PBEsol ΔSCF on r2SCAN+rVV10 geometries run on p(2×1)-O/Mo(110) (0.5 ML, threefold hollow), C atom (in C2H5O; bonded to 2 H, O and C) of reacted SiMe3(OEt) (split into C3H9Si (on O) and C2H5O (on Mo)), coverage 0.89 per nm² (remark: its lab check passed, but had no case like this; other products may be lower) finished: C 1s core-level binding energy (CLBE, Fermi-level reference, aligned to one measured peak) = 286.17 eV
rev-vdW-DF2 run on CH3CH2CH* on Ir(111) finished: shortest C–Ir bond length between adsorbate and surface = 2.09 angstrom, length of the longest C-H bond within the adsorbed species = 1.14 angstrom, d_max(C-C) within the adsorbate = 1.53 angstrom
HSE06 (partly with r2SCAN force constants) + T-matrix and Boltzmann transport run on 2H-aluminium nitride, W on the Al site, charge +1, 2 unpaired electrons, no free-carrier scattering, 1e20 defects/cm³, averaged over directions (remark: the same calculation in r2SCAN missed its lab check on dopants that give free carriers; the defect's scattering is probably a little low; leaves out scattering by the defect's spin or reorientation) finished: lattice thermal conductivity at room temperature with defect scattering from force-constant changes only = 204 W/m·K
r2SCAN+SOC run on SrCu2Ge2 [I4/mmm], r2SCAN structure finished: ballistic conductance per unit area across the (001) plane = 0.651 ×10¹⁵ S/m², ballistic conductance per unit area across the (100) plane = 0.536 ×10¹⁵ S/m², ballistic conductance per unit area across the (110) plane = 0.528 ×10¹⁵ S/m², ballistic conductance per unit area across the (101) plane = 0.558 ×10¹⁵ S/m², ballistic conductance per unit area across the (111) plane = 0.539 ×10¹⁵ S/m²
transition-state theory on ωB97M-V//r2SCAN+rVV10 run on Si0.5Ge0.5(100) 2×1 with a single H bonded to each dimer atom, etch step (*Ge)2(*SiH)GeH + H2O(g) → (*Ge)2(*SiH)Ge(OH) + H2(g) (H2O replacing H), 1.22 nm² cell (remark: r2SCAN+rVV10 missed its lab check on barriers; one random arrangement of the alloy) finished: log10 r (r in s⁻¹ per free site) from the gas phase at 1 Torr, 25 °C = -25.0, log10 r (r in s⁻¹ per free site) from the gas phase at 1 Torr, 250 °C = -13.3, log10 r (r in s⁻¹ per free site) from the gas phase at 1 Torr, 600 °C = -6.8, log10 of the first-order rate constant in s⁻¹ for reaction of the adsorbed reactant at 25 °C = -19.8, log10 of the first-order rate constant in s⁻¹ for reaction of the adsorbed reactant at 250 °C = -6.5
r²SCAN run on amorphous InGaZnO4 (cooled at 270 K/ps), O atom (bonded to 1 Ga and 3 Zn; 3.25 Å from the defect) at an O vacancy holding one H (charge +1; as H on metal; the missing O was bonded to 2 In and 2 Zn; nearest metals In at 1.9 Å, In at 2.4 Å, Zn at 2.8 Å, Zn at 2.8 Å and Zn at 3.0 Å) (remark: not checked against measurements; a learned potential made the glass; without the cell's charged background, about 0.2 eV higher per unit of positive charge; with the core hole its sign may differ) finished: O 1s binding energy shift in the initial-state approximation, relative to the O mean in the pristine film = 0.30 eV, initial-state O 1s core-level shift (CLS) from the same atom's binding energy in the pristine structure = 0.07 eV
PBE0-D3(BJ)//ωB97X-D3(BJ) run on gas-phase reaction HfI4 + cyclo[OSiH2OSiH2OSiH2OSiH2] → Hf(OSiH2OSiH2OSiH2OSiH2I)I3, second reactant: a molecular model of a siloxane ring of four Si; surface modeled: silica (remark: not checked against measurements; another of the model's groups binds in the highest saddle, which may lie too low) finished: ΔH‡(298 K) relative to separated reactants on the singlet surface = 32.9 kJ/mol
harmonic transition-state theory on rev-vdW-DF2 run on the reaction Al(CH3CH(CH2)CH3)2(N(CH3)2)* → Al(CH3CH(CH2)CH3)2* + N(CH3)2* on Al-terminated γ-TiAl(110) (remark: this method missed its lab check on barriers) finished: base-10 logarithm of the forward reaction rate constant in s⁻¹ at 200 °C = 7.0, base-10 logarithm of the forward reaction rate constant in s⁻¹ at 300 °C = 8.2, base-10 logarithm of the forward reaction rate constant in s⁻¹ at 400 °C = 9.0, log10 of the site-normalized backward rate constant in s⁻¹ at unit coverages, 300 °C = 7.3, reactive sticking coefficient at 300 °C (log10) = 0.0
HSE06 on r2SCAN geometries run on amorphous 3:1:2 indium-gallium-zinc oxide, Ga atom (bonded to 4 O; 3.25 Å from the defect) (the lower in coupling of 2 such) at interstitial H (charge -1; as a hydroxyl; nearest metals Zn at 2.2 Å, In at 2.5 Å, In at 2.7 Å, Ga at 3.3 Å and Ga at 3.3 Å) (remark: such values missed their lab check; a learned potential made the glass; the structure isn't a minimum in HSE06; it may ionize in a larger cell; metals trap two of the electrons, and in HSE06 such forms are almost never as stable as charge +1; includes a lasting rearrangement of the glass) finished: nuclear quadrupole coupling constant C_Q of ⁷¹Ga = -16.7 MHz
rev-vdW-DF2 run on Zr_Ni defect 1.7 Å beneath the Ni/Si-terminated (111) surface of NiSi, axes b < a < c, Zr relaxes off the site (remark: this method missed its lab check on pure metals; a whole plane shifted sideways, so it may depend on the slab's size; metastable, as a structure with a displaced host atom lies lower) finished: substitution energy ΔE_sub (Zr source: solid Zr, Ni sink: bulk ferromagnetic Ni) = 0.66 eV
transition-state theory on ωB97M-V//r2SCAN+rVV10 run on amorphous HfO2 surface with an OH density of 6.7 nm⁻², reaction O-H* + Ru(PhEt)(Et-chd) → O-Ru(PhEt)(Et-chd·H)* (Ru(PhEt)(Et-chd) = (1-ethyl-1,4-cyclohexadiene)(ethylbenzene)ruthenium), 1.19 nm² cell, gas at 10 Pa (remark: r2SCAN+rVV10 missed its lab check on sticking probabilities; a lower path may exist; a structure isn't fully relaxed; crowded by its periodic images; one patch of a glass that a learned potential made) finished: Arrhenius activation energy of the surface reaction starting from the adsorbed state at 250 °C = 1.43 eV, log10 of the first-order rate constant for reaction of the adsorbed species, in s⁻¹, at 250 °C = -1.6, log10 of the backward rate constant (s⁻¹) at 250 °C = 5.5, log10 of forward reaction events per site per second at 250 °C, disregarding the reverse reaction = -2.6
r2SCAN-D4/SMD//B3LYP-D4 run on aqueous-phase reaction Si(SiH3)F2-SiH3 + HF in the presence of HCl (Si–Si cleavage, Si cluster model), 3 further explicit waters, etchant at 1 mol/L, its parts already together, associative path (remark: this method missed its lab check) finished: activation free energy at 25 °C (largest rise from the reactants or any earlier minimum) = 104.4 kJ/mol, log10 of the pseudo-first-order Eyring rate constant per bond in s⁻¹ at 25 °C and 1 mol/L preassociated etchant = -5.5
transition-state theory on rev-vdW-DF2//r2SCAN+rVV10 run on amorphous Al2O3 surface with an OH density of 7.2 nm⁻², MoOCl4 adsorbed, 1.11 nm² cell, gas at 10 Pa (remark: not checked against measurements; includes a surface proton's move; one patch of a glass that a learned potential made; the slab has a lower form) finished: log10 of the equilibrium fractional coverage by the intact molecule at 250 °C, ignoring reactions = -2.3
RPBE-D3//r2SCAN+rVV10 run on H2S adsorbed on bare Si(100), with buckled dimers (p(2×2)), coverage 0.85 per nm², reacted: split into SH (on Si) and H (on Si), 1 S-H bond opened (remark: the same calculation in r2SCAN+rVV10 missed its lab check; other products may be lower) finished: reaction energy for chemisorption from the gas, with reaction at the surface (negative = exothermic) = -2.05 eV
RPBE + defect scattering theory run on trinickel silicide [Pm-3m], interstitial O atom (remark: not checked against measurements) finished: dilute-limit defect resistivity per at.% = 51.2 μΩ cm per at.%
PBEsol run on wolfram [Im-3m], in compression along [111], other stresses relaxed finished: σ_true (compression positive) at compressive strain ε = 12% = 86.7 GPa, σ_true (compression positive) at compressive strain ε = 14% = 111.8 GPa, σ_true (compression positive) at compressive strain ε = 16% = 140.6 GPa
r²SCAN run on Cl substituted for Al at the (211) twin boundary of θ-phase CuAl2, substituting on the most open Al site, one solute atom per 0.74 nm² (remark: not checked against measurements; the solute relaxes over 1 Å off that site) finished: solute segregation energy, referenced to a substitutional site in bulk CuAl2 (negative values favour segregation) = -0.69 eV
RPBE//r2SCAN+rVV10 run on Ru(0001) with 1.0 F/nm² on the terrace, etch step *Ru + *F → RuF(g) (the Ru is an adatom, and takes F from the terrace), 1.01 nm² cell (remark: not checked against measurements; its electronic state is in doubt; the open-shell product is less sure; the saddle may be that of another motion) finished: overall barrier including desorption (largest rise from any state to a later one) = 4.06 eV
r2SCAN ΔSCF on r2SCAN+rVV10 geometries run on OH-terminated amorphous SiO2 (4.1 OH nm⁻²), C atom (in C12H33HfN4; bonded to 3 H and C; C-C 1.52 Å) of reacted Hf(NEtMe)4 (turned into C12H33HfN4 (with H from the slab, on O)), coverage 0.69 per nm² (remark: its lab check passed, but had no case like this; one small patch, and a learned potential made the glass; the surface is metastable, as it has a lower form; other products may be lower) finished: C 1s core-electron binding energy (CEBE) from the adsorbate-free substrate's vacuum level on a scale anchored to one measured line = 290.13 eV
ωB97M-V//ωB97X-D3(BJ) run on Cl⁻ + WHCl3⁺ ion-pair channel of gas-phase WHCl4 under electron impact (remark: not checked against measurements) finished: 0 K thermochemical threshold energy = 7.54 eV
BEEF-vdW on rescaled rev-vdW-DF2 geometries run on ScSi(010) slab with one W atom substituted at the Si site 5.4 Å below its Sc-terminated surface, axes c < a < b (remark: the same calculation in rev-vdW-DF2 missed its lab check on pure metals; run without spin, though it may be magnetic) finished: substitutional formation energy E_form (W supplied by solid tungsten, Si removed to solid silicon) = 3.74 eV
HSE06 on r2SCAN geometries (VASP) run on carbon [Fd-3m], substitutional S on the C site at the (111) intrinsic stacking fault, charge 0 (remark: not checked against measurements; a lower structure may be missing) finished: E_seg at the site nearest the fault plane, negative for binding = -0.529 eV
ωB97M-V//ωB97X-D3(BJ) run on gas-phase dissociative electron attachment e⁻ + IrCp(C2H4)2 → IrCp(C2H4)⁻ + C2H4 (remark: not checked against measurements) finished: 0 K thermochemical threshold energy = 1.19 eV
PBEsol run on InAs [F-43m], in tension along [111], other stresses relaxed (remark: the same calculation in r2SCAN missed its lab check) finished: ideal strength in tension (first peak of the true stress vs. strain curve) = 10.3 GPa